Calculated properties

Formula & Symmetry & Case & Functional & Result \\
\hline
Ga$_2$Pd$_2$ScY (11$\bar{2}$0) & P$\bar{3}$m1, #164 & film 6.6 angstroms in thickness & DFT-HSE06 & calculated band gap E$_g$ 0.00 eV \\
CMoNZr & P3, #143 & neutral molybdenum vacancy (6-fold site), 36-atom simulation cell & TPSS & N(E) within ~0.4 eV of E$_F$ 0.374 states/eV per atom \\
CsBiN & C2/m & As substituting for N, 1 in 8 & DFT-r2SCAN & N(E) within ~0.4 eV of E$_F$ 0.549 states/eV per atom \\
1T-HfTe$_2$ & - & - & r²SCAN+D3(BJ) & N(E) within ~0.2 eV of E$_F$ 0.158 states/eV per atom; average Fermi velocity 3.666 10⁵ m/s \\